Calculated properties

[scalar-relativistic PBE0] two-atom system of uncharged H and Lu in free space, state: lowest found, energy reference: free atoms (remark: not checked against measurements): interaction energy ΔE_int at 0.3 Å = 484.2 eV, interaction energy ΔE_int at 0.35 Å = 330.1 eV, interaction energy ΔE_int at 0.4 Å = 233.4 eV, interaction energy ΔE_int at 0.45 Å = 169.1 eV, interaction energy ΔE_int at 0.5 Å = 124.6 eV, interaction energy ΔE_int at 0.6 Å = 69.96 eV